First-principles data

formula	symmetry	case	method	remark	apparent carrier conc. n_Hall at 295 K (from magnitude of avg. RH) [×10²² cm⁻³]	Hall mobility at 295 K divided by the mean free path in nm [cm2/V·s]
CaCdGe	P-62m	r2SCAN structure	HSE06 + Boltzmann transport with a constant mean free path	the same calculation in r2SCAN missed its lab check; its Fermi surface is small, so slight doping could change this greatly; this method found a gap on its coarse mesh, which may be false	0.0953	1.58
Na2In	C2221, no. 20	relaxed using the r2SCAN functional, a the shortest axis and b the longest	LAK + Boltzmann transport with a constant mean free path	the same calculation in r2SCAN missed its lab check; its Fermi surface is small, so slight doping could change this greatly	0.0399	7.06
D024 TiPt3	-	cell and coordinates from the r²SCAN meta-GGA	r²SCAN + spin-orbit coupling + Boltzmann transport with a constant mean free path	the same calculation in r2SCAN missed its lab check	0.227	3.30
CaPtSi	P213	r2SCAN structure	LAK + Boltzmann transport with a constant mean free path	the same calculation in r2SCAN missed its lab check	0.661	2.50
TaNiP	Pnma, no. 62	r2SCAN-optimized geometry with lattice parameters b < a < c	LAK + Boltzmann transport with a constant mean free path	the same calculation in r2SCAN missed its lab check	0.405	3.67
SrAu3Al2	Pnma, no. 62	r²SCAN geometry, b < c < a setting	PBEsol + Boltzmann transport with a constant mean free path	the same calculation in r2SCAN missed its lab check	1.55	1.87
MnP-type PdGe	Pnma, no. 62	r2SCAN-optimized geometry with lattice parameters b < a < c	r²SCAN + Boltzmann transport with a constant mean free path	this method missed its lab check; the bands' parts of the mean Hall coefficient nearly cancel, so unequal scattering could change even its sign	5.19	0.790
CaPd2As2	I4/mmm	r2SCAN structure	r²SCAN + spin-orbit coupling + Boltzmann transport with a constant mean free path	the same calculation in r2SCAN missed its lab check	15.1	0.288
Y3PbC	Pm-3m, no. 221	cell and coordinates from the r²SCAN meta-GGA	PBEsol + Boltzmann transport with a constant mean free path	the same calculation in r2SCAN missed its lab check	0.800	3.55
heazlewoodite (Ni3S2)	-	cell and coordinates from the r²SCAN meta-GGA	PBEsol + Boltzmann transport with a constant mean free path	the same calculation in r2SCAN missed its lab check	6.08	0.538
ReAl12	Im-3, no. 204	cell and coordinates from the r²SCAN meta-GGA	HSE06 + Boltzmann transport with a constant mean free path	the same calculation in r2SCAN missed its lab check	0.644	3.94
Ta3AlC2	P63/mmc	r2SCAN structure	r²SCAN + spin-orbit coupling + Boltzmann transport with a constant mean free path	the same calculation in r2SCAN missed its lab check	0.222	2.40